Simulation summary

| compound | symmetry | system | method | result |
|---|---|---|---|---|
| CrCuS2 | R3m, No. 160 | (0001) biaxial strain, ε_∥ = +3% | GGA-PBEsol | computed gap between the highest occupied and lowest unoccupied levels 0.112 eV |
| PdSeS | P21/c | neutral Pd-on-Se antisite, 24-atom cell | LDA | computed gap between the highest occupied and lowest unoccupied levels 0.000 eV |
| Ga2InN3 | P63mc, No. 186 | O-on-N substitution (next to 1 Ga and 3 In), 1/18 substitution | GGA-PBEsol | computed gap between the highest occupied and lowest unoccupied levels 0.000 eV |
| Sn2TiS4Se2 | Cm, No. 8 | Cl-on-Se substitution (next to 1 Sn and 2 Ti), dopant: Cl, 25% | PBE+D3(BJ) | computed gap between the highest occupied and lowest unoccupied levels 0.000 eV; computed width of the largest electronic gap close to E_F 0.203 eV |